DFT results

Formula & Space group & Method & Volume-normalised absorption cross-section of a small spherical particle in water over 400–700 nm [μm²/μm³] & Volume-normalised absorption cross-section of a small spherical particle in water over 700–1350 nm [μm²/μm³] \\
\hline
monoclinic NiCoZr$_{3}$ & C2/m, monoclinic & r²SCAN & 14 & 3.7 \\
tetragonal Ga$_{2}$AuSe$_{4}$ & P-42m, tetragonal & r2SCAN+rVV10 & 6.0 & 13 \\
monoclinic AuPdMg & Cm, monoclinic & r²SCAN & 23 & 4.6 \\
orthorhombic FeB$_{4}$ & Immm, orthorhombic & r²SCAN & 6.1 & 4.0 \\